Calculated properties

DFT-HSE06 gives CuAuBiSn2 in P3m1 a formation energy of 0.1 eV/atom.
SCAN+rVV10 predicts that TiMoSe4 in Cmm2 has an average DOS within approximately ±0.2 eV of the Fermi level of 0.523 states/eV per atom.